First-principles data

## AlNbPt2 (P4/mmm)
DFT (LDA) results
computed Eg: 0.00 eV

## Pd3O8 (R-3, rhombohedral), at the lattice parameters of Ni3O8
LAK results
computed Eg: 0.00 eV

## wurtzite BeS (P6_3mc, hexagonal), +1.5% equibiaxial strain in (11-20), other strain components zero
SCAN0 results
computed Eg: 5.58 eV
measured: unstrained BeS (F-43m): band gap 5.5 eV

## SiSe2 (I-42d, tetragonal), P = 3 GPa
DFT-HSE06 results
computed Eg: 2.99 eV
measured: SiSe2 (phase not stated) at ambient pressure: band gap 2.4 eV

## TaNbN (P4/nmm, tetragonal)
PBEsol+DMFT results
computed Eg: 0.00 eV

## Au3Cu2In (P-6m2)
r2SCAN+SOC results
computed Eg: 0.00 eV

## ZrTiPt2Si2 (P-4m2, tetragonal), -1.6% equibiaxial strain in (100)
DFT-HSE06 results
computed Eg: 1.66 eV

## hexagonal-diamond Ge (P63/mmc), +3% shear strain between [0001] and [11-20]
BEEF-vdW results
computed Eg: 0.00 eV

## LiZn3 (P6_3/mmc, hexagonal)
DFT-PBEsol results
computed Eg: 0.00 eV

## POFCl2 (P21/c)
HSE06+D3(BJ) results
computed Eg: 6.99 eV

## ReAlGe (P4/nmm, tetragonal), at the lattice parameters of ReAlSi
GW (G0W0 from r2SCAN) results
computed Eg: 0.25 eV

## Mg2SnPbS2Se2 (Cm)
optB88-vdW results
computed Eg: 0.99 eV

## CsScS2 (P6_3/mmc, hexagonal), under uniaxial strain of -4.5% in the [1-100] direction, other dimensions fixed
DFT-HSE06 results
computed Eg: 2.35 eV

## IrAg7 (Fm-3m, cubic), +1.5% equibiaxial strain in (001)
r2SCAN+SOC results
computed Eg: 0.00 eV

## BiSeCl (P6_3mc, hexagonal)
r2SCAN+D3(BJ)-ATM results
computed Eg: 1.63 eV

## Li2CdSiS2Te2 (Fmm2)
DFT-HSE06 results
computed Eg: 1.63 eV